Crystal; Symmetry; System; Method; Remark; Result
fergusonite YNbO4; -; Cl_{O} defect, Wyckoff site 8f, x = 0.16, y = 0.29, z = 0.66; r2SCAN with HSE06 band edges; further charges may be stable; emission width at 300 K (hole capture at charge 0) 0.64 eV
MoTe2; P-6m2; Nd on Mo's site, site 1a at 0 0 0; r2SCAN+rVV10 with HSE06 band edges; further charges may be stable; "unpaired electrons outside 4f shells (charge +1) 0.00; unpaired electrons outside 4f shells (charge 0) 1; unpaired electrons outside 4f shells (charge -1) 2"
trigonal Mg3Bi2; -; Li_{Mg} defect, on the 1a site, fractional coordinates 0, 0, 0; DD-RSH-CAM; -; "transition level above valence band (0/-1) 0.00 eV; transition level below conduction band (0/-1) 0.18 eV"
monoclinic Hg2(AsO4)F; C2/c; S_{F} defect; r2SCAN with HSE06 band edges; further charges may be stable; "unpaired electrons (charge +2) 1; unpaired electrons (charge +1) 0.00; unpaired electrons (charge -1) 0.00"
tetragonal ordered Ba0.5Sr0.5TiO3; I4mm; (110)-oriented surface, top layer Ti2O4, then BaSrO2, from the bulk band edges; r2SCAN meta-GGA; -; electron affinity 4.4 eV
rhombohedral ordered MgBr0.5Cl1.5; R-3m; Se_{Br} defect; r2SCAN+rVV10 with HSE06 band edges; further charges may be stable; "transition level above valence band (+3/+1) 0.36 eV; transition level below conduction band (+3/+1) 6.16 eV; transition level above valence band (+1/0) 1.30 eV; transition level below conduction band (+1/0) 5.22 eV; transition level above valence band (0/-1) 2.63 eV; transition level below conduction band (0/-1) 3.89 eV"
4H-SiC; P6_3mc; nearest-neighbor S_{C}–Ge_{Si} pair; HSE06 hybrid DFT; -; "transition level above valence band (+2/+1) 2.58 eV; transition level below conduction band (+2/+1) 0.56 eV; transition level above valence band (+1/0) 2.76 eV; transition level below conduction band (+1/0) 0.38 eV"
tetragonal ordered Hg0.5Zn0.5Te; P-4m2; (100)-oriented surface, top layer ZnTe, then HgTe, from the bulk band edges; r2SCAN+rVV10; -; ionization energy 5.1 eV
L12 NaPb3; -; (110)-oriented surface, top layer half a layer of Pb, then NaPb; r2SCAN meta-GGA; -; outer atoms move out from slab middle (Pb) -0.16 Å
orthorhombic Y3ScO6; Cmc2_1; H_{i} defect; r2SCAN with HSE06 band edges; -; "transition level above valence band (+1/-1) 3.35 eV; transition level below conduction band (+1/-1) 2.04 eV"
orthorhombic La3Ni3Si7; Amm2; (001)-oriented surface, top layer half a layer of La, then Ni; r2SCAN meta-GGA; -; work function 1.7 eV
cubic V6GeSb; Pm-3; (111)-oriented surface, top layer half a layer of Ge, then 3 V; r2SCAN meta-GGA; -; outer atoms move out from slab middle (Ge) -0.30 Å